compound, case, theory, remark, "mean H-Pd ICOHP (added H bonded to 3 Pd, in an fcc hollow) [eV]", "mean H-Pd bond order ICOBI (added H bonded to 3 Pd, in an fcc hollow)"
"initially bare Pd(111), after adsorbing 3.8 H per nm²", 0.79 nm² cell, r2SCAN+rVV10, from a provisional projection; its electronic state is in doubt; r2SCAN+rVV10's magnetism here may be an artefact, -1.70, 0.25